DFT results

| Formula | Symmetry | Case | Method | Remark | Result |
|---|---|---|---|---|---|
| Ge₃SSe₃Sn | I4mm, no. 107 | - | BLYP | - | m_h* (harmonic average over directions) 0.311 m0; median energy of optical transitions 2.189 eV |
| Cu₂Se₃Si | Cc, no. 9 | - | AK13 | - | m_h* (harmonic average over directions) 0.422 m0 |
| AlInN₃Sc | P3m1, no. 156 | +1.2% [0001] uniaxial strain | r²SCAN | - | m_h* (harmonic average over directions) 0.559 m0; ΔE vs. the undeformed cell 0.870 meV/atom; uniaxial stress (tension positive) 1.927 GPa |
| MgAl₂O₄ (magnesium aluminate) | Cmcm, no. 63 | - | PBEsol+D3 | doubtful | m_h* (harmonic average over directions) 1.144 m0 |